When La2AgGa (Fm-3m) is calculated with DFT (PBEsol), the E_form is -0.39 eV per atom.

When LiGaGeO4 (I-4) is calculated with DFT (PBEsol), the E_form is -1.90 eV per atom.

We ran r2SCAN+rVV10 on BaHg2P2 (P-3m1) (remark: doubtful: it includes the strain energy of another functional's geometry) and found that its E_form is -0.49 eV per atom.

When LiZnIn (C2/m) is calculated with PET-OMAD-S (machine-learned potential), the E_form is -0.18 eV per atom.

When CaYB2S6 (R-3) is calculated with BLYP, the E_form is -1.27 eV per atom.

When SnGe8C7 (P3m1) is calculated with rev-vdW-DF2, the E_form is 0.71 eV per atom.

We ran AM05 on WCoNi6 (P4/mmm) (remark: doubtful: it includes the strain energy of another functional's geometry) and found that its E_form is 0.00 eV per atom.

When CaZnSSe (R3m) is calculated with DFT (PBEsol), the E_form is -1.21 eV per atom.

We ran DFT (PBEsol) on VFeRhPt (Pmmm) (remark: doubtful) and found that its E_form is -0.40 eV per atom.

When In4NP2Sb (Pm) is calculated with optPBE-vdW (remark: doubtful: it includes the strain energy of another functional's geometry), the E_form is 0.05 eV per atom.

We ran DFT (r2SCAN) on InSc2CSn (P4/mmm) and found that its E_form is -0.42 eV per atom.

When Nb2Ge (I4/mmm) is calculated with TPSS (remark: doubtful: it includes the strain energy of another functional's geometry), the E_form is -0.32 eV per atom.

When CsRbHgTe (P-43m) is calculated with DFT (PBEsol), the E_form is -0.74 eV per atom.

We ran DFT (r2SCAN) on AlBNP (P3m1) (remark: doubtful: it includes the strain energy of another functional's geometry) and found that its E_form is -0.36 eV per atom.

When K3SbBr6 (Fm-3m) is calculated with DFT (r2SCAN), the E_form is -1.50 eV per atom.

When GdSb2O4Cl (P4/mmm) is calculated with hybrid DFT (HSE06) (remark: doubtful: it includes the strain energy of another functional's geometry), the E_form is -2.04 eV per atom.